Computed values

Formula & Space group & Case & Functional & Remark & Result \\
\hline
Co2 Rh1 W1 & No. 38 & neutral Rh-on-W antisite defect (site 1 of 2), periodic cell with 32 atoms & DFT-PBEsol & - & density of states within about 0.4 eV of the Fermi level 0.920 states/eV per atom; spin polarisation near the Fermi level -3.05 %; net spin moment of the cell 9.726 μB; largest spin moment on one atom 0.790 μB \\
Co1 Ru3 Sc2 & No. 166 & Ni on the Co site, site fraction 1/4 & DFT-PBEsol & - & density of states within about 0.4 eV of the Fermi level 1.031 states/eV per atom; net spin moment of the cell 0.000 μB; largest spin moment on one atom 0.000 μB \\
Al1 Ga2 N2 P1 & No. 156 & - & DFT-HSE06 & - & density of states within about 0.4 eV of the Fermi level 0.040 states/eV per atom \\
A15 V3Sn & - & As on the Sn site, site fraction 1/8 & DFT-PBEsol & - & density of states within about 0.4 eV of the Fermi level 1.257 states/eV per atom \\
Pt2 S2 Se4 Ta1 & No. 8 & - & DFT-r2SCAN & - & density of states within about 0.4 eV of the Fermi level 0.365 states/eV per atom \\
IrAl3 & P63/mmc & Pd substituting for Ir, 25% Pd & v2-sregTM & - & density of states within about 0.4 eV of the Fermi level 0.254 states/eV per atom \\
B2 nickel monoaluminide & No. 221 & - & OFR2 & - & density of states within about 0.4 eV of the Fermi level 0.434 states/eV per atom \\
TiCrAs & P-62m & Al substituting for As (next to 6 Cr and 3 Ti), 1 in 9 & DFT-r2SCAN & doubtful: it relaxed to a cell whose proportions differ from the given one's by over 8% & density of states within about 0.4 eV of the Fermi level 0.582 states/eV per atom; spin polarisation near the Fermi level 14.42 %; net spin moment of the cell 17.29 μB; largest spin moment on one atom 2.685 μB \\
Ag1 Co4 Ta1 & No. 216 & neutral O interstitial, periodic cell with 24 atoms & HISS & - & density of states within about 0.4 eV of the Fermi level 0.248 states/eV per atom; spin polarisation near the Fermi level 1.51 %; net spin moment of the cell 25.84 μB; largest spin moment on one atom 2.102 μB \\
Al1 In1 Ir6 & No. 123 & - & vdW-DF3-opt1 & - & density of states within about 0.4 eV of the Fermi level 0.962 states/eV per atom \\
Hf2 Mg3 & No. 166 & - & DFT-PBEsol & - & density of states within about 0.4 eV of the Fermi level 0.653 states/eV per atom \\
Pt5Pd2Zn & I4/mmm & Al substituting for Pt (next to 8 Pt and 4 Zn), 1 in 25 & BLYP & - & density of states within about 0.4 eV of the Fermi level 0.916 states/eV per atom \\
N4 Nb1 Ta2 Zr1 & No. 187 & neutral Nb vacancy defect, periodic cell with 32 atoms & DFT-HSE06 & - & density of states within about 0.4 eV of the Fermi level 0.248 states/eV per atom \\
NiAs-type aluminium phosphide & No. 194 & Hg on the Al site, site fraction 1/18 & DFT-r2SCAN & - & density of states within about 0.4 eV of the Fermi level 0.219 states/eV per atom \\
Al2 Fe25 & No. 139 & intermediate pair configuration & HSE12s & - & density of states within about 0.4 eV of the Fermi level 0.444 states/eV per atom; spin polarisation near the Fermi level -55.85 %; net spin moment of the cell 75.53 μB; largest spin moment on one atom 3.324 μB \\
AlB2-type tantalum diboride & - & Se on the B site, site fraction 1/16 & DFT-PBEsol & - & density of states within about 0.4 eV of the Fermi level 0.359 states/eV per atom \\
As2 Bi1 Sr5 & No. 140 & neutral As vacancy defect, periodic cell with 32 atoms & DFT-r2SCAN & - & density of states within about 0.4 eV of the Fermi level 0.325 states/eV per atom \\
S3 Sc6 Se2 & No. 12 & Cl on the S site (site 2 of 2), site fraction 1/9 & r2SCAN+SOC & - & density of states within about 0.4 eV of the Fermi level 0.564 states/eV per atom \\
C4 Nb1 Ta1 Ti2 & No. 47 & neutral Nb-on-Ta antisite defect, periodic cell with 32 atoms & OFR2 & - & density of states within about 0.4 eV of the Fermi level 0.287 states/eV per atom \\
Au1 Mg1 Pt1 Sc1 & No. 216 & Ag on the Au site, site fraction 1/16 & DFT-PBEsol & - & density of states within about 0.4 eV of the Fermi level 0.497 states/eV per atom \\
Co1 Sb1 Zn1 & No. 216 & neutral Co vacancy defect, periodic cell with 24 atoms & r2SCAN+rVV10 & - & density of states within about 0.4 eV of the Fermi level 0.671 states/eV per atom \\
Mg8LaAg4 & I4/mmm & - & MS-B86bl & - & density of states within about 0.4 eV of the Fermi level 0.511 states/eV per atom \\
Hf4 Sc3 Zr4 & No. 2 & - & DFT-HSE06 & - & density of states within about 0.4 eV of the Fermi level 1.002 states/eV per atom \\
Ge4 Hf2 Ta3 & No. 14 & Sb on the Ge site (next to 1 Ge, 4 Hf and 4 Ta), site fraction 1/16 & DFT-PBEsol & - & density of states within about 0.4 eV of the Fermi level 0.399 states/eV per atom \\